Calculated properties

compound & symmetry & system & functional & calculated bandgap [eV] \\
\hline
Ba2 Pd1 S1 & R$\bar{3}$m, no. 166 & fixed Ba$_2$PdSe cell & HSE06 hybrid DFT & 1.19 \\